Calculated properties

crystal	symmetry	system	theory	remark	result
tetragonal rutile O<sub>2</sub>Sn	-	tin-site copper, charge 0, spin 3/2, about C2v symmetry, nucleus: Sn with 6 O at 2.05 to 2.09 Å, 3.15 Å from the atom with the most spin, mean of 2 alike	PBEsol on HSE06 geometries	the ground state is unsure	net spin on the atom (in its Voronoi cell) 0.000 electrons
cubic AsB	F-43m, #216	boron-site titanium	DD-RSH-CAM	this method missed its lab check	highest stable charge 1 e; lowest stable charge -1 e
RuSi	Pm-3m, #221	relaxed [100] tensile loading at a fixed hydrostatic pressure of −2 GPa, stress and strain measured from equilibrium at that pressure	r2SCAN	-	true tensile stress (at 1% tensile strain) 4.53 GPa; true tensile stress (at 2.5% tensile strain) 10.8 GPa; true tensile stress (at 5% tensile strain) 20.0 GPa; true tensile stress (at 7.5% tensile strain) 26.2 GPa
gaseous SeHF	-	name: fluorohydridoselenium	G0W0@ωB97X-D3(BJ)//ωB97X-D3(BJ)	not checked against measurements	binding energy of occupied level 6 (counted from the highest, with levels of like energy grouped) 23.3 eV; binding energy of occupied level 7 (counted from the highest, with levels of like energy grouped) 36.8 eV
reconstructed amorphous InGaZnO<sub>4</sub> with OH, plus 3.4 HF per nm²	-	recoil ejection of Zn from the surface, kick along the outward normal to Zn, 3 Zn-O and 1 Zn-F bonds to the surface, 1.29 Å below the highest atom, 1.16 nm² cell at 0 K, one trajectory at 10.38 eV recoil	r2SCAN molecular dynamics	may be off, as the trajectory didn't conserve energy well; a learned potential made the glass	gain in potential energy (at 10.3 fs) 0.60 eV; gain in potential energy (at 19.3 fs) 1.40 eV; gain in potential energy (at 29.8 fs) 2.80 eV; gain in potential energy (at 41.8 fs) 4.72 eV; gain in potential energy (at 58.3 fs) 6.68 eV; gain in potential energy (at 104.82 fs) 6.20 eV
the aqueous conversion of [Pb(CH2N5)(OH)(H2O)3] (square pyramidal, singlet, ligand bound by 1 ring N) to [Pb(CH2N5)(OH)(H2O)4] (pentagonal pyramidal, singlet, ligand bound by 1 ring N)	-	balanced by liquid water; ligand, in any protonation state: 5-aminotetrazolate	ωB97M-V/SMD//B3LYP-D4 with 12 explicit outer waters and a learned potential's vibrations	not checked against measurements; unsure by about 10 kJ/mol	standard Gibbs energy change at 25 °C 8.0 kJ/mol
Mg_1 on Zr(0001)	-	-	PBEsol	the same calculation in r2SCAN+rVV10 missed its lab check on metal adatoms	adsorption energy from the free atom (negative if bound) -1.983 eV
Pt(111), with a quarter layer of O in fcc hollows (2×2)	-	etch step HCl(g) → Cl (on 1 Pt) + H (on 1 O) (HCl splitting its H-Cl bond, starting over Pt and O), in-plane supercell area: 1.07 nm2	rev-vdW-DF2//r2SCAN+rVV10	not checked against measurements; its electronic state is in doubt	activation barrier (from the adsorbed state) 0.08 eV; transition-state energy (relative to the separated reactants) -0.27 eV; reverse barrier 0.61 eV; overall barrier (largest rise from any state to a later one) 0.08 eV
interstitially incorporated Ru in amorphous TeO<sub>2</sub>	-	defect charge +1, E<sub>F</sub> at mid-gap, mean over cells (lowest-energy site in each)	r2SCAN	not checked against measurements; a learned potential made the glass	solution energy (against bulk Ru) 0.93 eV; solution energy (against a free Ru atom) -5.34 eV
non-crystalline Ga-Zn oxide of metal composition Ga:Zn = 1:2	-	Ga atom (with a share of the trapped electrons; neighbours O at 1.89, 1.93 and 1.96 Å; nearest metal Ga at 2.52 Å; 1.64 Å from the defect) at an O vacancy with one H 2.8 Å away (charge -1; as H on metal; the missing O was bonded to 3 Ga; the metals nearest to the vacant site are Ga at 1.5 Å, Ga at 1.6 Å, Ga at 2.5 Å, Zn at 3.3 Å and Zn at 3.7 Å)	r2SCAN	such values missed their lab check; a learned potential made the glass; metals trap two of the electrons, and in HSE06 such forms are almost never as stable as charge +1; the sign means little, as η is near 1	quadrupole coupling C_Q of ⁷¹Ga 21.5 MHz; field-gradient asymmetry η 0.99
nitrogen on the oxygen site near the Al<sub>2</sub>O<sub>3</sub>/Al<sub>0.25</sub>Ga<sub>0.75</sub>N(0001) interface	-	N-face (000-1) Al<sub>0.25</sub>Ga<sub>0.75</sub>N/a-Al<sub>2</sub>O<sub>3</sub> interface 2, site 1.7 Å into the Al<sub>2</sub>O<sub>3</sub>, bonded to 3 Al	HISS	one site in one model; a metastable level in HSE06; includes a wider rearrangement of the stack; not converged with the cell's size; the same calculation in HSE06 missed its lab check	transition level above valence band of Al0.25Ga0.75N (+2/+1) 1.55 eV
rhombohedral AlLaO<sub>3</sub>	-	lanthanum vacancy, spin magnetic moments of 2 and 1 μB in charge states -1 and -2, respectively	HISS	from an extrapolated curve; such barriers missed their lab check, and real ones can be far lower	classical capture barrier from the configuration-coordinate curves (electron capture at charge -1) 2.16 eV; Marcus capture barrier (electron capture at charge -1) 2.22 eV; classical capture barrier from the configuration-coordinate curves (hole capture at charge -2) 0.01 eV; Marcus capture barrier (hole capture at charge -2) 0.02 eV
alpha-Al<sub>2</sub>O<sub>3</sub>	R-3c, #167	aluminum-site cobalt, charge -1, spin 3/2, about C3 symmetry, nucleus: O with 3 Al at 1.81 to 1.92 Å and 1 Co at 1.97 Å, 1.97 Å from the atom with the most spin, mean of 3 alike	r2SCAN on HSE06 geometries	-	quadrupole coupling eQVzz/h of ¹⁷O 1.98 MHz; net spin on the atom (in its Voronoi cell) 0.057 electrons
GaN	-	phosphorus-nitrogen pair (P<sub>N</sub>–N<sub>i</sub>), charge 0, Cs symmetry, atom: the defect's N, with 1 P and 3 Ga as neighbours	r2SCAN	-	on-site force constant (stiffest axis, with all other atoms held) 37.3 eV/Å²; on-site force constant (middle axis, with all other atoms held) 26.6 eV/Å²; on-site force constant (softest axis, with all other atoms held) 7.82 eV/Å²
Sb2Te3	-	recoiling Sb atom, tetradymite structure, bonded to 6 Te, 140-atom cell at 0 K, at r2SCAN+rVV10's lattice, kicked along [-0.38 -0.62 1 0.15], 31° from pointing at a bonded neighbour, on a line that passes 1.5 Å from the Te atom 2.6 Å ahead, one trajectory after a recoil of 7.57 eV	r2SCAN molecular dynamics	-	kinetic energy of the struck atom (at 8.04 fs) 7.38 eV; kinetic energy of the struck atom (at 11.33 fs) 7.17 eV; kinetic energy of the struck atom (at 18.08 fs) 6.45 eV; kinetic energy of the struck atom (at 25.28 fs) 5.21 eV; kinetic energy of the struck atom (at 38.17 fs) 2.82 eV; kinetic energy of the struck atom (at 55.1 fs) 1.53 eV
α-phase Ga<sub>2</sub>O<sub>3</sub> (R-3c) where Ta occupies 1.56% of the Ga sites, dopant density 6.5 × 10²⁰ cm⁻³	-	periodic neutral doping, host r2SCAN lattice, site symmetry 1, without spin-orbit coupling	r2SCAN	not checked against measurements; another form is close in energy, and other methods may prefer it	Fermi level above the conduction band edge (undoped host with as many electrons in rigid bands) 0.883 eV; density of states at the Fermi level (undoped host with as many electrons in rigid bands) 1.3e+21 per eV per cm³
4H-SiC	P63mc	Al on Si's site next to Be on Si's site, 4H polytype, charge 0, spin 1/2, on the hexagonal site of Si and the quasi-cubic site of Si, about Cs symmetry, nucleus: C with 1 Be at 1.80 Å and 3 Si at 1.87 to 1.89 Å, 3.16 Å from the atom with the most spin	HSE06	the ground state is unsure; may be spin-contaminated; rough, as it's sensitive to the k-mesh	isotropic ¹³C hyperfine coupling a 18.3 MHz; axial ¹³C hyperfine coupling b (A∥ = a + 2b) 7.10 MHz
reaction HCOOH* → HCOO* + H* on Ru(10-15) precovered with 2.2 TMM per nm²	-	1.35 nm² cell, tmm: trimethylenemethane	rev-vdW-DF2	this method missed its lab check on clean surfaces' barriers; the layer has a lower arrangement that the search missed; the barrier may be too high, as the path starts above the reactants' lowest state; counts from the reactant's rearranged layer; the top may be too high, as its layer is in a higher form than the reactant's; the search may have missed a lower arrangement of the layer; any barrier to entering the layer is left out	energy of the transition state relative to the gas-phase reactant -0.57 eV
Si0.5Ge0.5(100), with OH on each dimer's Si and H on its Ge, on alternate sides of the row	-	band of the Hf-O stretch of O bonded to Hf and Si (mixed with the motion of the slab's own bonds; one mode per cell) at the reacting site after the step O-H* + Hf(NMe2)4 → O-Hf(NMe2)3* + HNMe2, 1.2 nm² cell	r2SCAN+rVV10	not checked against measurements; one random arrangement of the alloy; the product may have lower forms	infrared intensity (per cell, field normal to the surface) 9.8 km/mol
an extra Ar atom in amorphous TiN	-	in one cell, at the highest saddle of the easiest endless path, with nearby atoms N 2.36, N 2.37, Ti 2.37, Ti 2.39, Ti 2.48, N 2.55, N 2.60, Ti 2.72 Å away, without zero-point energy	RPBE on rescaled r2SCAN geometries	not checked against measurements; the glass itself settled at a site, which makes this unsure; a most stable site has a host atom moved to another place, and a lower one may have been missed; for H in metallic glasses such barriers are mostly above the measured ones; a learned potential made the glass	activation energy of diffusion 4.91 eV
a CuInP2S6-type monolayer of AgScP2Se6	-	relaxed from a polar start, dipole pointing up	PBEsol	not checked against measurements; it has no polar well	lattice constant 6.397 Å; thickness between its outer atomic planes 3.51 Å; electrostatic potential step (vacuum above minus below) 0.000 V
near-interface Hf_Si in the Si<sub>4</sub>O<sub>5</sub>N<sub>2</sub>/Si(001) system	-	1.7 Å from interface 2 in a-Si<sub>4</sub>O<sub>5</sub>N<sub>2</sub>, coordinated by 1 N and 3 O	HSE06	one site in one model	net spin moment (charge state 0) 0.00 μB; length of the Hf atom's shortest bond, to O (charge state 0) 1.888 Å; intrinsic atomic orbital (IAO) charge of the Hf atom (charge state 0) 1.57 e
bilayer of α-In2Se3-type Ga2Te3 (fourfold side up) on α-In2Se3-type Ga2Te3 (fourfold side down) sliding from AbBcA BcAaB to AbBcA CaBbC stacking	-	site order: bottom to top, uppercase = anion	r2SCAN+rVV10	not checked against measurements; a layer's own planes slip at some shifts, so it may keep its form only by symmetry	lattice constant (fixed at the lone layer's) 4.093 Å; interlayer binding energy (in AbBcA BcAaB stacking) 18.25 meV/Å²
reaction Rh(acac)(cod)* → Rh(cod)* + acac* on Rh(211) precovered with 1.1 acac per nm²	-	1.78 nm² cell, acac: acetylacetonate, cod: 1,5-cyclooctadiene	harmonic transition-state theory on rev-vdW-DF2	this method missed its lab check on clean surfaces' barriers; the barrier may be far too high, as the path may not begin at the reactant's lowest pose; may be too fast, as any rise to the separated fragments isn't counted	log10 of the forward rate constant in s⁻¹ (200 °C) -3.3; log10 of the forward rate constant in s⁻¹ (300 °C) -0.2; log10 of the forward rate constant in s⁻¹ (400 °C) 1.9; log10 of the reaction probability per collision from the gas (300 °C, if the layer doesn't block it) 0.0